Calculated properties

PBEsol on HSE06 geometries predicts that the Li_{Ga}–S_{N} complex in α-GaN (charge 0, spin 1/2, about Cs symmetry, nucleus: Ga with 4 N at 1.92 to 1.97 Å, 1.97 Å from the atom with the most spin) has a ⁶⁹Ga nuclear quadrupole coupling eQV_zz/h of 12.7 MHz and a net spin within the atom's Voronoi cell of 0.001 electrons.